First-principles data

The (111) surface of Na2MnCl4 (space group Pbam) was studied in r2SCAN, where its surface energy equals 0.24 J/m².